Computed values

The vacancy–Sc complex (V_{N}–Sc_{Al}) in AlN (aluminum nitride) (charge +2, spin 1/2, about Cs symmetry, nucleus: N with 4 Al at 1.84 to 1.93 Å, 3.55 Å from the atom with the most spin, mean of 2 alike) was studied in r2SCAN on HSE06 geometries (remark: in a test radical the isotropic part was over 25% off the all-electron value), where its ¹⁴N isotropic hyperfine coupling constant equals 6.14 MHz and its dipolar hyperfine coupling T of ¹⁴N (A∥ = A_iso + 2T) equals 1.19 MHz.